First-principles data

compound, space group, method, crystal binding energy relative to isolated atoms [eV atom⁻¹]
SrCa3, No. 194, r2SCAN+rVV10, 2.14